Calculated properties

compound, symmetry, system, theory, remark, result
YScPb(100) surface, "I4/mmm, No. 139", 4.5 Å thick layer, r2SCAN, -, DOS within ~0.2 eV of E_F 1.491 states/eV per atom
NaCuSe, "P4/nmm, No. 129", "neutral Xe interstitial (Xe(i)), pure-element reservoirs, 24-atom supercell", r2SCAN, doubtful: it includes the strain energy of another functional's geometry, ΔE_f 5.77 eV
hexagonal Na3P, P63/mmc, "(0001) surface, 13.3 Å film", HSE03, -, calculated minimum vertical band gap 0.861 eV
LaIrGe3, "I4mm, No. 107", -, PBEsol, -, DOS within ~0.4 eV of E_F 0.308 states/eV per atom
CrGeTe2(10-10) surface, "P-3m1, No. 164", 14.4 Å thick layer, LDA, -, DOS within ~0.2 eV of E_F 0.332 states/eV per atom; degree of spin polarisation around E_F 87.98 %; maximum atom-resolved spin moment 4.111 μB
NaBiSSe(11-20) surface, "R3m, No. 160", 6.1 Å thick layer, PBEsol, -, ⟨d_NN⟩ 2.691 angstrom; distance between the top and bottom atomic planes of the slab 4.152 angstrom; minimum distance between any two atoms 2.479 angstrom
Si5C(11-20) surface, "P3m1, No. 156", 3.6 Å thick layer, PBEsol, doubtful: it includes the strain energy of another functional's geometry, surface formation energy 0.87 J/m2
ordered Ge1.5Si1.5N4, "P-6, No. 174", "neutral Si antisite on the Ge site (Si(Ge)), calculated in a cell of 42 atoms", PBEsol, -, calculated largest spacing between adjacent energy levels near the Fermi level 3.219 eV; calculated highest occupied to lowest unoccupied eigenvalue gap 3.219 eV
ordered Mg0.25Zn0.75O(010) surface, "Cm, No. 8", 6.6 Å thick layer, SevenNet-0 (machine-learned potential), -, surface formation energy 1.00 J/m2
ordered SnS0.5Se0.5Te, "P3m1, No. 156", "Bi substituting for Te (Bi(Te)) (site 2 of 2), doped with 25% bismuth", LDA (VWN), -, DOS within ~0.4 eV of E_F 0.421 states/eV per atom
ordered Ge0.5Si2Sn0.5C2, "Cm, No. 8", -, TPSS, -, DOS within ~0.4 eV of E_F 0.098 states/eV per atom
Hf2GeSiO8, Imm2, -, PBE, doubtful: it includes the strain energy of another functional's geometry, formation energy -2.62 eV atom⁻¹
ordered Cs0.5Rb0.5BC7, "Cm, No. 8", "neutral interstitial B (B(i)), calculated in a cell of 36 atoms", PBEsol, -, net μ_spin per cell 0.999 μB
Sn7Ge3Si2, "P3m1, No. 156", -, PET-MAD-S 1.6 (machine-learned potential), -, formation energy 0.10 eV atom⁻¹
TiMoWSnS8, "P-1, No. 2", -, GFN1-xTB (tight binding), -, DOS within ~0.4 eV of E_F 0.616 states/eV per atom; Voigt–Reuss–Hill shear modulus 22.69 GPa; modulus of elasticity (Hill average) 54.74 GPa; highest Γ-point phonon frequency of the simulation cell 366.7 cm-1; Poisson's ratio from the Hill-averaged bulk and shear moduli 0.206; longitudinal wave speed c_L in a polycrystal 3.455 km s⁻¹
tetragonal germanium dioxide(100) surface, -, 4.5 Å thick layer, PBE, -, valence band maximum below the vacuum level 8.58 eV